compound & space group & system & method & remark & result \\
\hline
BiCuOTe & P4/nmm, No. 129 & under uniaxial strain of -0.75% in the [100] direction & PET-MAD-S 1.6 (machine-learned potential) & - & minimum optical phonon frequency ω$_{min}$ at the Γ point (imaginary modes negative) 39.80 cm-1 \\
ordered AlAs$_{0.5}$P$_{0.5}$ & R3m, No. 160 & - & PBEsol & - & transverse elastic wave velocity in the polycrystal 3.722 km/s; elastic-constant Debye temperature T$_D$ 442.8 K \\
CdMg$_5$S$_6$ & Cm, No. 8 & - & HSE06 & - & mean nearest-neighbour (NN) distance of cadmium for a coordination number of 4 2.542 Å; mean nearest-neighbour (NN) distance of magnesium for a coordination number of 4 2.453 Å \\
CuP$_3$Si$_2$ & Imm2, No. 44 & 6 GPa & HSE06 & - & calculated E$_g$ (direct) 0.204 eV \\
ordered TaAs$_{1.25}$P$_{0.75}$ & P1, No. 1 & - & r2SCAN & - & V/N 17 Å³/atom \\
ordered Cs$_{1.5}$Rb$_{0.5}$AuAs & Pm, No. 6 & - & r2SCAN & doubtful & static k value 12 \\
AgInSe$_4$Sn & I-4, No. 82 & - & SCAN & doubtful: it includes the strain energy of another functional's geometry & formation energy from the elements -0.4 eV atom⁻¹ \\
ordered ZnS$_{0.6}$Se$_{0.2}$Te$_{0.2}$ & R3m, No. 160 & - & r2SCANh+SOC & - & calculated energy gap 1.0 eV \\
K$_4$PdPtS$_4$ & Cm, No. 8 & - & N12 & doubtful & m$_h$* (harmonic average over directions) 1.459 m₀ \\
ordered Mg$_{0.6}$Zn$_{0.4}$O & C2/m, No. 12 & - & MGGAC & - & calculated energy gap 3.6 eV \\
half-Heusler GeHfPt & F-43m, No. 216 & - & optB88-vdW & - & formation energy from the elements -1.0 eV atom⁻¹ \\
ordered SrZr$_{0.5}$Ti$_{0.5}$O$_3$ & C2/m, No. 12 & - & HSE06 & - & calculated E$_g$ (direct) 4.200 eV \\
ordered SrS$_{0.5}$Se$_{0.5}$ & P4/mmm, No. 123 & - & DD-RSH-CAM & - & calculated energy gap 3.8 eV \\
Cd$_2$ClI$_5$Mn & Cm, No. 8 & under uniaxial strain of -1.5% in the [100] direction & rVV10 & - & calculated energy gap 1.2 eV \\
AlIn$_2$S$_2$Se$_2$ & C2/m, No. 12 & - & HSE03 & - & V/N 22 Å³/atom \\
BaBiRb & P4/nmm, No. 129 & - & DD-r2SCANH & - & calculated E$_g$ (direct) 1.529 eV \\